Computed values

hexagonal Bi2 Ga1 Zr6 in P-62m, No. 189 / PET-OMAD-S (machine-learned potential) / heat of formation: -0.48 eV/atom
Sc5Cu5O13 in P1 / DFT-LDA / largest atomic spin magnetic moment: 0.033 Bohr magnetons
Ra2CdBi2 in C2/c, Li substituting for Cd, 1 in 6 / HSE06 hybrid DFT (remark: doubtful: it includes the strain energy of another functional's geometry) / substitutional energy: -0.13 eV
orthorhombic K2 P2 Si1 in Ibam, No. 72 / r2SCAN meta-GGA / theoretical band gap: 1.53 eV
(100) orthorhombic Fe3 Ni1 surface in Immm, No. 71, 8.6 Å film / mBEEF / density of electronic states g(E) within roughly 0.2 eV on either side of the Fermi level: 0.843 states/eV per atom / electron spin polarization in an energy window around EF: -65.00 % / largest atomic spin magnetic moment: 3.081 Bohr magnetons
monoclinic ordered BiSbS0.5Te2.5 in P2/m, No. 10, atomically thin sheet, 1 layer / DFT-LDA / E_vac − E_VBM: 5.20 eV
(110) monoclinic Ag1 La3 O6 surface in P2/m, No. 10, 9.5 Å film / HSE06 hybrid DFT / E_surf: 0.66 J m⁻²
(111) L12-ordered CoPt3 surface, 4.4 Å film / optB86b-vdW / magnetization M: 0.73 μB per atom